Computed values

Compound	Space group	Case	Method	Result
tantalum phosphide	P-6m2	-	PBEsol	ρλ figure of merit for c-axis transport 38.27 10⁻¹⁶ Ω m²
delta-titanium hydride	-	+2% (001) biaxial strain	PBEsol	ρλ figure of merit for c-axis transport 13.69 10⁻¹⁶ Ω m²; strain energy -2.305 meV/atom; average of the two in-plane principal stresses (tension taken as positive) -0.854 GPa
CuAl2-type AgIn2	-	+0.5% (001) biaxial strain	PBEsol	ρλ figure of merit for c-axis transport 9.537 10⁻¹⁶ Ω m²; average of the two in-plane principal stresses (tension taken as positive) 0.615 GPa
CsCl-type ZrRu	-	-3% (001) biaxial strain	PBEsol	ρλ figure of merit for c-axis transport 11.70 10⁻¹⁶ Ω m²; strain energy 36.57 meV/atom; average of the two in-plane principal stresses (tension taken as positive) -12.12 GPa